Calculated properties

When the point defect $\mathrm{V_{Al}}^{×}$ (next to 6 Al and 8 Ru) in Ru$_{5}$CuAl$_{6}$ (No. 65) (24-atom supercell, elemental reference states) is calculated with WC (remark: doubtful: it includes the strain energy of another functional's geometry), the formation energy is 4.63 eV.
When a neutral Be vacancy (site 3 of 3) in MgBe3O4 (Cm) (32-atom cell) is calculated with LDA, the calculated widest gap near the Fermi level is 4.336 eV and the calculated gap between filled and empty levels is 0.506 eV.
When the (110) surface of cubic diamond (C) (hydrogen-terminated film, 7.5 Å thick) is calculated with PBE+D3(BJ) (remark: doubtful: it includes the strain energy of another functional's geometry), the surface energy relative to the bulk and H2 molecules is -0.599 J/m².
We ran SevenNet-l3i5 (machine-learned potential) on CoAuSe$_{4}$ (No. 14) and found that its shear modulus (Hill average) is 17.43 GPa, its Young's modulus (Hill average) is 48.69 GPa, its Poisson's ratio (Hill average) is 0.397, its longitudinal speed of sound in a polycrystal is 3.572 km/s, its transverse speed of sound in a polycrystal is 1.478 km/s and its elastic Debye temperature is 184.0 K.